Simulation summary

r2SCAN+U, quasi-harmonic to first order run on NiMgO2 (R-3m, No. 166) finished: mean linear thermal expansion at 300 K by r2SCAN+U = 10.0 10⁻⁶/K, mean linear thermal expansion from 300 to 1000 K by r2SCAN+U = 11.9 10⁻⁶/K, mean Grüneisen parameter at 300 K by r2SCAN+U = 1.57